a shorted capacitor of polar (Pca21) Hf0.5Zr0.5O2 (111) between Ir(111) electrodes, 6 cation planes thick, ordered alloy, fcc Ir strained to fit the film, abrupt single-domain model, polarization counted from cubic fluorite, with 1 O removed for each outermost cation at its top interface, polarized away from the top interface / PBEsol with a finer k-mesh on r2SCAN+rVV10 geometries (remark: not checked against measurements; includes any change in the interface's reconstruction) / energy relative to the stoichiometric interface (O2 reference at 0 K, uncorrected) 3.18 eV per O removed
MFM capacitor at V = 0 (film: Pca21 Hf0.5Zr0.5O2 (001), both electrodes: IrO2 (100) with O termination), 8 cation planes thick, ordered alloy, rutile IrO2 strained to fit the film, abrupt single-domain model, polarization counted from cubic fluorite, with 1 O removed for each outermost cation at its top interface, polarized toward the top interface / LDA on r2SCAN+rVV10 geometries (remark: not checked against measurements; some inner layers became tetragonal or distorted; an electrode reconstructed; the reference film became distorted at an interface; includes any change in the interface's reconstruction) / energy relative to the stoichiometric interface (O2 reference at 0 K, uncorrected) 3.89 eV per O removed
MFM capacitor at V = 0 (film: Pca21 Hf0.5Zr0.5O2 (001), both electrodes: TiN (111) with N termination), 8 cation planes (ordered alloy), rock-salt TiN under strain to fit the film, abrupt single-domain interfaces, polarization taken relative to cubic fluorite, top interface missing 1/2 O per outermost cation, polarized toward the top interface / PBEsol on r2SCAN+rVV10 geometries (remark: not checked against measurements; an electrode reconstructed; an electrode reconstructed in the reference capacitor; includes any change in the interface's reconstruction) / energy relative to the stoichiometric interface (O2 reference at 0 K, uncorrected) 1.91 eV per O removed
short-circuited W(110)/HfO2(001)/W(110) capacitor with a polar Pca2_1 film, 8 cation planes thick, bcc W strained to fit the film, abrupt single-domain model, polarization counted from cubic fluorite, with 1/2 O removed for each outermost cation at its top interface, polarized away from the top interface / r2SCAN+rVV10 (remark: not checked against measurements; includes any change in the interface's reconstruction) / energy relative to the stoichiometric interface (O2 reference at 0 K, uncorrected) 4.44 eV per O removed
MFM capacitor at V = 0 (film: Pca21 Hf0.5Zr0.5O2 (001), both electrodes: TaN (111) with Ta termination), 8 cation planes thick, ordered alloy, rock-salt TaN strained to fit the film, abrupt single-domain model, polarization counted from cubic fluorite, with 1 O removed for each outermost cation at its top interface, polarized away from the top interface / PBEsol on r2SCAN+rVV10 geometries (remark: not checked against measurements; an electrode reconstructed in the reference capacitor; includes any change in the interface's reconstruction) / energy relative to the stoichiometric interface (O2 reference at 0 K, uncorrected) 4.74 eV per O removed
short-circuited Ru(0001)/HfO2(111)/Ru(0001) capacitor with a polar Pca2_1 film, 6 cation planes thick, hcp Ru strained to fit the film, abrupt single-domain model, polarization counted from cubic fluorite, with 1/2 O removed for each outermost cation at its top interface, polarized toward the top interface / PBEsol with a finer k-mesh on r2SCAN+rVV10 geometries (remark: not checked against measurements; includes any change in the interface's reconstruction) / energy relative to the stoichiometric interface (O2 reference at 0 K, uncorrected) 3.56 eV per O removed
a shorted capacitor of polar (Pca21) ZrO2 (111) between Ru(0001) electrodes, 6 cation planes thick, hcp Ru strained to fit the film, abrupt single-domain model, polarization counted from cubic fluorite, with 1/2 O removed for each outermost cation at its top interface, polarized away from the top interface / r2SCAN+rVV10 (remark: not checked against measurements; includes any change in the interface's reconstruction) / energy relative to the stoichiometric interface (O2 reference at 0 K, uncorrected) 3.97 eV per O removed